Within LAK on r2SCAN geometries, an O atom (bonded to 2 In and 1 Ga; 3.83 Å from the defect) at interstitial H (charge -1; as H on metal; nearest metals Zn at 1.7 Å, Ga at 1.7 Å, Ga at 3.1 Å, In at 3.4 Å and In at 3.4 Å) in amorphous InGaZnO4 (remark: such values missed their lab check; a learned potential made the glass; usually not the lowest form at this charge; includes a lasting rearrangement of the glass) is found to have a ¹⁷O quadrupolar coupling constant C_Q of 4.75 MHz.